Computed values

* short-circuited Pt(111)/wurtzite Al0.67Sc0.33N(0001)/Pt(111) capacitor, 8 cation planes thick, ordered alloy with zigzag chains of the rarer cation, fcc Pt strained to fit the film, abrupt single-domain model, with Ga in place of all the outermost cations at its top interface, polarized toward the top interface: r2SCAN+rVV10 (remark: not checked against measurements) out-of-plane polarization P_z of the film's central structure, evaluated at zero field with the nonpolar layered hexagonal phase as the reference 107.6 μC/cm², displacement field D in the middle of the film 109.0 μC/cm², strain normal to the interface at the film's mid-thickness, taking bulk with the same in-plane lattice as zero 0.1 %, mean bulk cation–anion polar displacement along the out-of-plane direction 0.50 Å